First-principles data

When the etch step (*O)SiF3 + HCl(g) + NH3(g) → *OH + NH3(g) + SiClF3(g) (HCl breaking the last Si-O back bond, with NH3 as the proton's relay; once the site has reacted with 2 HF) on hydroxylated (101) face of α-cristobalite (SiO₂) bearing 4.9 Q³ silanols per nm² (A_cell = 1.63 nm²) is calculated with transition-state theory on HSE06-D3(BJ)//r2SCAN+rVV10 with a ωB97M-V cluster correction (remark: r2SCAN+rVV10 missed its lab check on barriers; a higher saddle may lie on the way; a proton is already shared or passed in the adsorbed state; the products lie above the transition state; the saddle covers only a later part of the step), the log10 of the rate constant of crossing the barrier in s⁻¹ (from the adsorbed state, 25 °C) is -12.5, the log10 of the rate constant of crossing the barrier in s⁻¹ (from the adsorbed state, 250 °C) is -1.9 and the log10 of the rate constant of crossing the barrier in s⁻¹ (from the adsorbed state, 600 °C) is 3.9. When the reaction N-H* + V(NMe2)4 → N-V(NMe2)3* + HNMe2 (first ligand exchange) on β-Si3N4(0001) with 6.0 NH2 and 6.0 NH per nm² (1.50 nm² cell) is calculated with transition-state theory on r2SCAN+rVV10 (remark: this method missed its lab check on barriers), the log10 of the rate constant of crossing the barrier in s⁻¹ (from the adsorbed state, 100 °C) is -5.3, the log10 of the rate constant of crossing the barrier in s⁻¹ (from the adsorbed state, 200 °C) is -1.6, the log10 of the rate constant of crossing the barrier in s⁻¹ (from the adsorbed state, 300 °C) is 0.8 and the log10 of the rate constant of crossing the barrier in s⁻¹ (from the adsorbed state, 400 °C) is 2.6. We ran transition-state theory on r2SCAN+rVV10 on the reaction AsH2* → AsH* + H* (decomposition of an adsorbed fragment; the group's H moves to a surface Ge atom that is bonded to its site, and its As atom bonds to a surface Ge atom that is bonded to its site) at neighbouring atoms of two dimers in one row (Ge-AsH2 and Ge-H) on clean Ge(001)-(2×1) apart from the reaction site (in-plane supercell area 2.56 nm²) (remark: this method missed its lab check on barriers) and found that its log10 of the rate constant of crossing the barrier in s⁻¹ (300 °C) is 8.1, its log10 of the rate constant of crossing the barrier in s⁻¹ (400 °C) is 8.7 and its log10 of the rate constant of crossing the barrier in s⁻¹ (500 °C) is 9.2.